ScIn$_{3}$S$_{6}$ (R3)
functional: DFT-PBEsol
θ$_{D}$^el: 294.3 K

CaInP (P3m1)
functional: DFT-PBEsol
θ$_{D}$^el: 293.6 K

Ir4PdAuZn6 (I4/mmm)
functional: PET-MAD-S 1.6 (machine-learned potential)
θ$_{D}$^el: 301.1 K

Al$_{4}$InNPAs$_{3}$ (Cm)
functional: GFN1-xTB (tight binding)
θ$_{D}$^el: 319.9 K

barium platinum hydride BaPtH2 (#166)
functional: DFT-PBEsol
remark: doubtful: it relaxed to a cell whose proportions differ from the given one's by over 8%
θ$_{D}$^el: 155.4 K

Na2YInO4 (P2/m)
functional: DFT-PBEsol
θ$_{D}$^el: 466.4 K

CaTaO$_{3}$ (P4/mbm)
functional: DFT-PBEsol
θ$_{D}$^el: 474.9 K

Lu$_{2}$InBiO$_{6}$ (R3)
functional: DFT-PBEsol
θ$_{D}$^el: 340.2 K

WRu2 (P-1)
functional: DFT-HSE06
θ$_{D}$^el: 415.3 K

Pd2Ag3 (C2/m)
functional: DFT-PBEsol
θ$_{D}$^el: 278.0 K

WCu$_{2}$Ni (Pmmm)
functional: SOGGA
θ$_{D}$^el: 337.7 K

Mg4Se3Te (R3m)
functional: DFT-PBEsol
θ$_{D}$^el: 222.4 K

BSiPN$_{4}$ (R3)
functional: PBEsol+D3
θ$_{D}$^el: 822.5 K

Mg$_{2}$Cd$_{2}$BeTe$_{5}$ (R3m)
functional: DFT-PBEsol
θ$_{D}$^el: 180.1 K

Ba$_{2}$LaAu (P4/mmm)
functional: DFT-HSE06
θ$_{D}$^el: 120.2 K

AlB2-type ScZn$_{2}$
functional: DFT-PBEsol
θ$_{D}$^el: 404.0 K